Q: What does rVV10 give for triclinic C26H18Se2 (space group P-1) (at 1 GPa) (remark: without LO-TO splitting)?
A: The highest zone-center phonon is 3149 cm-1.

Q: What does GGA-PBEsol give for tetragonal YbPd2Pt (space group P4/mmm)?
A: The bulk modulus is 153 GPa.

Task: estimate the GGA-PBEsol result for cubic CaCe2O4 (space group Fd-3m).
Answer: bulk modulus 98 GPa

Task: estimate the N12 result for monoclinic Sc2Zr3Co2 (space group C2/m) (at 1.5 GPa).
Answer: density of states within about 0.2 eV of the Fermi level 1.213 states/eV per atom

Task: estimate the GGA-PBEsol result for orthorhombic ScZr2Ag3Al3 (space group Amm2).
Answer: density of states within about 0.2 eV of the Fermi level 0.551 states/eV per atom

Q: What does PET-MAD-S 1.6+D3(BJ) (machine-learned potential) give for monoclinic InSe (space group C2/m) (-1% biaxial strain in the (100) plane) (remark: doubtful: it relaxed to a cell whose proportions differ from the given one's by over 8%)?
A: The volume is 26 Å³/atom.

Q: What does optB88-vdW give for monoclinic C6H6IP (space group P2_1/m) (-1.6% uniaxial strain along [010])?
A: The electron effective mass is 1.16 m_e.

Q: What does vdW-DF2 give for AlB2-type CrB2 (space group P6/mmm) (+2% biaxial strain in the (0001) plane) (remark: doubtful: it relaxed to a cell whose proportions differ from the given one's by over 8%)?
A: The calculated band gap is 0.0 eV.
Experimentally, unstrained CrB2 (P6/mmm) has a band gap of 0 eV (a metal, no gap).